{"formula": "CaLaZn₃In", "sg": "P3m1, trigonal", "xc": "MACE-MPA-0 (machine-learned potential)", "remark": "without LO-TO splitting", "highest zone-center phonon [cm-1]": 160}